Computed values

AB-type thermal ALD of CoSi2 (A = Co(TMEDA)Cl2, B = SiH2I2) on the Co,Si-terminated CoSi2(110) surface, doses: 10 Pa for 2 s then 100 Pa for 10 s, with 5 s purges, tmeda: tetramethylethylenediamine by a mean-field microkinetic model on optB88-vdW//rev-vdW-DF2 (worse than guessing on published processes) (remark: this model missed its lab check; growth from the precursor alone may be false; the model has no sink for the precursor's carbon, so any that stays limits growth; no sign that the precursor is stable; some by-products' volatility is assumed; a dose's limit may be the assumed depth at some temperatures) => upper edge of the ALD window within the scanned range of 50 to 400 °C 350 °C
thermal Ru(cymene)(chd)/O3/H2 ALD process for Ru on Ru(10-11), doses: 10 Pa for 2 s then 100 Pa for 10 s then 100 Pa for 10 s, with 5 s purges, chd: 1,3-cyclohexadiene, cymene: p-cymene by a mean-field microkinetic model on r2SCAN+rVV10//rev-vdW-DF2 (worse than guessing on published processes) (remark: this model missed its lab check; the model has no sink for the precursor's carbon, so any that stays limits growth; no sign that the precursor is stable; saturation is unsure, as dense layers rebuild the surface; the window has gaps) => upper edge of the ALD window within the scanned range of 50 to 400 °C 400 °C
thermal ALD of Cu on Cu(111) using sequential pulses of Cu(acac)2, O2 and H2, doses: 10 Pa for 2 s then 100 Pa for 10 s then 100 Pa for 10 s, with 5 s purges, acac: acetylacetonate by a mean-field microkinetic model on optB88-vdW//rev-vdW-DF2 (worse than guessing on published processes) (remark: this model missed its lab check; the precursor already loosens a ligand as it lands; the model has no sink for the precursor's carbon, so any that stays limits growth; no sign that the precursor is stable; saturation is unsure, as dense layers rebuild the surface) => upper edge of the ALD window within the scanned range of 50 to 400 °C 350 °C
thermal ALD cycle Rh(acac)(CO)2 / purge / O3 / purge for Rh on Rh(100), doses: 10 Pa for 2 s then 100 Pa for 10 s, with 5 s purges, acac: acetylacetonate by a mean-field microkinetic model on RPBE//rev-vdW-DF2 (worse than guessing on published processes) (remark: this model missed its lab check; the model has no sink for the precursor's carbon, so any that stays limits growth; no sign that the precursor is stable; saturation is unsure, as dense layers rebuild the surface; near this end, the outcome rests on a by-product's vapour pressure, which is very unsure; near this end, etching may be this functional's error) => upper edge of the ALD window within the scanned range of 50 to 400 °C 375 °C